r2SCAN+rVV10 predicts that the etch step (*Ge)(*GeH)(*Si)Si(OH) + H2O(g) + H2O(g) → (*Ge)(*GeH)Si(OH)2 + *SiH + H2O(g) (H2O breaking the Si-Si back bond, with a second H2O as the proton's relay) on dimerized Si₀.₅Ge₀.₅(100) with OH at the Si end and H at the Ge end of each dimer, on alternating sides of the row (Si site with initial bond lengths Si–O 1.66 Å, Si–Si 2.36 Å, Si–Ge 2.40 and 2.47 Å, cleavage of the 2.36 Å bond, 1.22 nm² surface cell) (remark: not checked against measurements; one random arrangement of the alloy) has a co-adsorption energy of the two reactant molecules (negative if bound) of -1.37 eV, a ΣE(isolated products) − ΣE(isolated reactants) of -0.59 eV, a reaction energy ΔE at the most favourable site found (isolated reactants to isolated products) of -0.70 eV, an E(adsorbed products) − E(separated reactants) of -1.13 eV and an energy required to desorb the volatile reaction product of 0.54 eV.
r2SCAN+rVV10 predicts that HfCp2Me2 adsorbed on α-cristobalite SiO2(101) with 2.4 OSiMe3 and 2.4 OH per nm² (coverage 0.61 per nm², intact) (remark: one of several forms of this termination) has a nearest nonbonded approach of adsorbate Hf to surface H of 3.46 Å.
PBE0-D3(BJ)/SMD//B3LYP-D4 with no outer waters predicts that the aqueous equilibrium [Ni(HO2)(H2O)5]⁺ + HO2⁻ ⇌ [Ni(HO2)2(H2O)4] + H2O (ligand, in any protonation state: peroxide) (remark: the same calculation in ωB97M-V/SMD missed its lab check; the method's mean absolute error on like measurements is 8.8 log units) has a log10 of the stability constant at 25 °C of 7.8.
HSE06 hybrid DFT gives the Σ19 (116)[1-10] symmetric tilt grain boundary in rock-salt MgO (remark: not checked against measurements) a grain boundary energy of 2.174 J/m2.
a collision-limit estimate on ωB97M-V//PBE0-D3(BJ) with Lindemann falloff gives the gas-phase reaction SiBrCl3 → SiCl3 + Br (remark: not checked against measurements) a log10 of the upper-bound rate coefficient in s⁻¹ (300 °C, 100 Pa N₂ buffer gas) of -18.3.
HSE06 hybrid DFT gives a regular Si-Si bond with added H near the interface of Si4O5N2 on Si(001) (1.0 Å into the Si from interface 1) (remark: one site in one model; the passivant doesn't stay bonded at the defect; the defect moves or rebonds away from this site; this method missed its lab check) a Fermi energy relative to the Si VBM at which charge states +1 and 0 are equally stable of 1.09 eV.
r2SCAN meta-GGA predicts that an extra O atom in amorphous Ta4N5 (in one cell, at the highest saddle of the easiest endless path, with nearby atoms Ta 1.96, Ta 2.05, Ta 2.11, N 2.15 Å away, without zero-point energy) (remark: not checked against measurements; a most stable site has a host atom moved to another place, and a lower one may have been missed; for H in metallic glasses such barriers are mostly above the measured ones; a learned potential made the glass) has a diffusion energy barrier of 3.25 eV.
PBEsol on HSE06 geometries predicts that the H-vacancy pair (Hᵢ–v(O)) in HfSiO₄ (space group I4₁/amd) (charge -2, spin 1/2, about C1 symmetry, nucleus: O with 1 Si at 1.62 Å and 2 Hf at 2.17 to 2.19 Å, 3.7 Å from the atom with the most spin) has a ¹⁷O A_iso of -10.0 MHz, an A_dip(¹⁷O) (A∥ = A_iso + 2A_dip) of -2.43 MHz, a CQ(¹⁷O) of -2.60 MHz and a spin-up minus spin-down electron count in the atom's Voronoi cell of 0.042 electrons.